Simulation summary

1. SiCl$_3$N(CH$_3$)$_2$(ads) → SiCl$_2$N(CH$_3$)$_2$(ads) + Cl(ads) on TiSi(210): non-spin-polarized r2SCAN+rVV10//rev-vdW-DF2 (remark: the same calculation in rev-vdW-DF2 missed its lab check; these minima needn't be the lowest) intrinsic forward barrier from the minimum immediately before the transition state 0.239 eV, reverse barrier from the local minimum just after the transition state 1.291 eV
2. reaction AlH2(N(CH3)2)* → AlH2* + N(CH3)2* on NiAl(100): non-spin-polarized r2SCAN+rVV10//rev-vdW-DF2 (remark: the same calculation in rev-vdW-DF2 missed its lab check; these minima needn't be the lowest) intrinsic forward barrier from the minimum immediately before the transition state 0.904 eV, reverse barrier from the local minimum just after the transition state 0.451 eV
3. CH$_3$C(CH$_2$)OH* → CH$_3$C(CH)OH* + H* on Pt(111): non-spin-polarized r2SCAN+rVV10//rev-vdW-DF2 (remark: the same calculation in rev-vdW-DF2 missed its lab check; these minima needn't be the lowest) intrinsic forward barrier from the minimum immediately before the transition state 0.594 eV, reverse barrier from the local minimum just after the transition state 0.630 eV